First-principles data

With r2SCAN+rVV10, we obtain for the etch step (*Si)2(*SiH)SiF + HF(g) + HF(g) → (*Si)2SiF2 + *SiH2 + HF(g) (HF breaking the Si-Si dimer bond, with a second HF as the proton's relay) on Si(100)-(2×1), with one H on each dimer atom (1.18 nm² cell) a ZPVE correction to the activation barrier from the adsorbed state of -0.12 eV, a zero-point energy correction to the transition-state energy, relative to the separated reactants of 0.03 eV and a ZPE correction to the coadsorption energy of the two reactant molecules before reaction of 0.15 eV.
Calculations on the reaction Hf(NEtMe)4 → Hf(NEtMe)3* + NEtMe* (dissociative adsorption) on bare α-quartz SiO2(0001), closed by siloxane bridges (A = 1.44 nm² per surface cell) with r2SCAN+rVV10 yield a difference in zero-point energy between the transition state and the adsorbed state of 0.02 eV, a zero-point energy correction to the transition-state energy relative to the separated reactants of 0.03 eV and a change in zero-point energy on adsorption, before reaction of 0.00 eV.
With r2SCAN+rVV10, we obtain for the etch step (*N)2(*NH)TiF + HF(g) + H2O(g) → (*N)2TiF2···*NH2 + H2O(g) (HF adding across the Ti-N back bond (to *NH), with H2O as the proton's relay; Ti in place of the reacting Si atom) on β-Si3N4(0001) with 6.0 NH2 and 6.0 NH per nm² (1.50 nm² cell) a change in zero-point energy from the adsorbed reactant to the transition state of -0.09 eV, a ZPE correction to the transition-state energy relative to the separated reactants of 0.10 eV, a ZPE correction to the coadsorption energy of both molecules before reaction of 0.19 eV and a vibrational zero-point energy of the separated products relative to that of the separated reactants of 0.15 eV.
With r2SCAN+rVV10, we obtain for the etch step (*Ge)(*Si)SiCl2 → the surface without it + SiCl2(g) (SiCl2 leaving; once the site has reacted with 1 HCl) on Si0.5Ge0.5(100)-(2×1), with one Cl on each dimer atom (1.22 nm² cell) (remark: includes the strain of a crowded layer; one random arrangement of the alloy; the saddle may be that of another motion) a ZPE correction to Ea of -0.06 eV.
With r2SCAN+rVV10, we obtain for the ligand transfer Cl* + BBr3 → Br* + BClBr2, which hands Br to a top Hf atom (originally bonded to 4 O and 3 Cl) on chlorinated monoclinic HfO2(-111), with 9.2 Cl per nm² (1.31 nm² cell) (remark: includes the strain of a crowded layer) a ZPVE correction to the activation barrier from the adsorbed state of 0.00 eV, a zero-point energy correction to the transition-state energy, relative to the separated reactants of 0.01 eV and a ZPVE correction to the adsorption energy before reaction of 0.01 eV.
With r2SCAN+rVV10, we obtain for the reaction RuCp2 → Ru(C5H5)* + C5H5* (dissociative adsorption) on clean Ta(110) (A = 1.23 nm² per surface cell) (remark: the saddle covers only a later part of the step) a zero-point correction to the activation barrier (from an intermediate) of -0.03 eV and a zero-point energy correction to the transition-state energy relative to the separated reactants of -0.16 eV.
With r2SCAN+rVV10, we obtain for the etch step (*Ge)3GeBr + HBr(g) → (*Ge)2GeBr2 + *GeH (HBr breaking the Ge-Ge back bond) on bromine-terminated germanium (111) with one Ge-Br bond per top-layer atom (simulation cell of 1.25 nm²) a change in zero-point energy from the adsorbed reactant to the transition state of -0.06 eV, a ZPE correction to the transition-state energy relative to the separated reactants of -0.04 eV, a change in zero-point energy upon adsorption, before reaction of 0.02 eV and a ZPE(product) − ZPE(separated reactants) of 0.06 eV.
Calculations on the etch step *Al + *OH + HCl(g) → *Al-Cl + H2O(g) (HCl turning OH into H2O) on (101̄0) surface of AlN with one OH bonded to each outermost aluminum atom and one H to each outermost nitrogen atom (simulation cell of 0.93 nm²) with r2SCAN+rVV10 (remark: the saddle covers only a later part of the step; the surface is metastable, as it has a lower form) yield a zero-point correction to the activation barrier (from the start of the path) of 0.04 eV and a ZPE correction to the transition-state energy relative to the separated reactants of 0.14 eV.